Calculated properties

Task: estimate the LDA result for GaMgNbOs [F-43m] (remark: doubtful: it includes the strain energy of another functional's geometry).
Answer: ΔEf -0.19 eV atom⁻¹

Task: estimate the WC result for the (10-10) Co2Fe2NiPt surface [P-3m1] (3.5 Å slab).
Answer: magnetic moment per atom 1.77 μ_B/atom

Task: estimate the PBEsol result for Sb on the Pb site (site 2 of 3) in MgPb3Se6Sn2 [P3m1] (16.7% Sb doping).
Answer: computed E_LUMO − E_HOMO 0.000 eV

Task: estimate the HSE12s result for Pb on the Si site (9-fold site) in BaRh6Si4 [P-6m2] (on 1 of 12 sublattice sites).
Answer: density of states within about 0.4 eV of the Fermi energy 0.274 states/eV per atom

Task: estimate the r2SCAN+D3(BJ) result for neutral antisite Se on the Pt sublattice (site 1 of 3) in ordered PtS0.8Se1.2 [P-3m1] (supercell size: 45 atoms).
Answer: mean outward displacement of first-shell atoms from the defect site 0.123 Å and maximum displacement of a host atom from its unrelaxed position 0.148 Å

Task: estimate the LDA result for the (11-20) silver aluminum diselenide surface [R-3m] (3.7 Å slab) (remark: doubtful: it includes the strain energy of another functional's geometry).
Answer: E_surf 0.26 J/m^2

Task: estimate the MS-PBEl result for a neutral H interstitial in Ir4Sn4Sr3 [I-42m] (supercell size: 33 atoms, reference: pure elements) (remark: doubtful: it includes the strain energy of another functional's geometry).
Answer: formation energy E_f 0.06 eV

Task: estimate the PBEsol result for Co10MoSi8W [I4/mmm].
Answer: average volume per atom 10.8 Å3/atom

Q: What does HSE12s give for the (110) surface of Ni4Cu [I4/m] (11.7 Å film)?
A: The computed electronic band gap is 0.00 eV.

Q: What does optB86b-vdW give for CNi3Zn [Pm-3m]?
A: The density of states within about 0.4 eV of the Fermi energy is 0.703 states/eV per atom.

Q: What does r²SCAN give for Au2Cu3Pt2 [P-1]?
A: The lattice parameter a is 2.796 Å, the lattice constant b is 6.030 Å and the cell parameter along the c axis is 6.710 Å.

Task: estimate the r²SCAN result for MgZn4Se5 [I-4].
Answer: average volume per atom 23.4 Å3/atom

Task: estimate the PBEsol result for the (100) Fe2MnNi3 surface [P4/nmm] (7.0 Å slab).
Answer: magnetic moment per atom 1.80 μ_B/atom

Task: estimate the HSE06 result for the (100) GaHf2Zn2 surface [Cmmm] (10.5 Å slab).
Answer: computed electronic band gap 0.00 eV

Q: What does HSE06 give for the (100) BeCsF3 surface [P2_12_12_1] (4.8 Å slab)?
A: The computed lowest direct band-gap energy E_dir is 8.310 eV.

Task: estimate the HISS+SOC result for CoCuInNb [F-43m] (remark: doubtful: the gap is so narrow that the bands may be inverted).
Answer: hole effective mass (harmonic mean over directions) 0.840 mₑ